Crystal; Symmetry; Case; Theory; Electron affinity (EA) [eV]
MgLa2HfO6; R-3; (11-20) surface, 5.7 Å film; BEEF-vdW; 2.54